Computed values

| Crystal | Space group | Case | Theory | Remark | Result |
|---|---|---|---|---|---|
| CdZnSnO₄ | Imma | - | PBEsol+U | doubtful: the gap is so narrow that the bands may be inverted | mh* (harmonic average over directions) 1.488 m_e |
| K₄Na₄O₂ICl₃ | Amm2 | - | LDA | doubtful | mh* (harmonic average over directions) 1.634 m_e |
| orthorhombic GeS | Pnma | sheet, 1 layer | PBE | doubtful | mh* (harmonic average over directions) 0.756 m_e |
| Sb₂SSeTe | R3m | - | LDA | - | mh* (harmonic average over directions) 0.297 m_e |
| SnGeSSe | Pm | sheet, 1 layer | rVV10 | - | mh* (harmonic average over directions) 0.337 m_e |
| In₄Ga₂P₃As₃ | Cm | - | PBEsol | doubtful: the gap is so narrow that the bands may be inverted | mh* (harmonic average over directions) 0.054 m_e |
| Ga₄AlAs₄Sb | Cm | - | PBEsol | - | mh* (harmonic average over directions) 0.088 m_e |
| BiSbSTe₂ | R3m | - | optB88-vdW | - | mh* (harmonic average over directions) 0.149 m_e |
| ZrTiP₂Cl₂ | Pm | - | r2SCAN+D3(BJ) | doubtful | mh* (harmonic average over directions) 1.190 m_e |
| ZrSn₂S₆ | C2/m | - | r2SCAN+D3(BJ) | - | mh* (harmonic average over directions) 1.173 m_e |
| MgBiSbO6 | P42nm | - | r²SCAN | - | mh* (harmonic average over directions) 1.548 m_e; ΔE_mix vs. P42/mnm MgBi₂O₆ and P42/mnm MgSb₂O₆ 2.803 meV atom⁻¹ |
| SnS2 | Fdd2 | - | LDA | doubtful: it relaxed to a cell whose proportions differ from the given one's by over 8% | mh* (harmonic average over directions) 0.448 m_e |
| TiSiC₂ | P6₃mc | - | PBE | - | mh* (harmonic average over directions) 0.647 m_e |
| NaLiTa₂O₆ | R3 | - | revPBE | - | mh* (harmonic average over directions) 2.574 m_e |
| MgZnSc4S8 | F-43m | - | PBEsol | - | mh* (harmonic average over directions) 0.476 m_e; ΔE_mix vs. Fd3̄m MgSc₂S₄ and Fd3̄m ZnSc₂S₄ 2.271 meV atom⁻¹ |
| alpha-Bi₂Te₃ | - | sheet, 1 layer | LDA | - | mh* (harmonic average over directions) 0.546 m_e |